gas-phase dissociative electron attachment e⁻ + As(vinyl)2 → As(vinyl) + C2H3⁻
functional: ωB97M-V//ωB97X-D3(BJ)
remark: not checked against measurements
thermochemical threshold at 0 K: 2.38 eV

lone Ni adatom on Ti-terminated TiN(111) with nothing else adsorbed
functional: RPBE
remark: the same calculation in r2SCAN+rVV10 missed its lab check on metal adatoms; the slab's magnetism may be an artefact
E_ads (vs. isolated atom, negative = bound): -4.151 eV

gas-phase electron-impact dissociative ionization e + PH(NH2) → P(NH2)⁺ + H + 2e
functional: B2GP-PLYP-D3(BJ)//ωB97X-D3(BJ)
remark: not checked against measurements; a structure keeps a stray imaginary mode
thermochemical threshold at 0 K: 10.60 eV

a-SiO2 slab with 4.1 surface OH per nm², MoO2Cl2 adsorbed on a full inhibitor layer of (dimethylamino)trimethylsilane (bound by SiMe3(NMe2) + H* → SiC3H9* + C2H7N; 2.8 per nm²), 1.45 nm² cell
functional: HSE06-D3(BJ)//r²SCAN+rVV10
remark: not checked against measurements; one patch of a glass that a learned potential made; the slab has a lower form
E_ads of the molecule (negative = bound): -0.59 eV